Crystal, Space group, Theory, Energy of mixing from SnGe4 and SnSi4 in the C2/m structure [meV/atom]
Sn2Si7Ge, No. 8, GFN1-xTB (tight binding), -37.02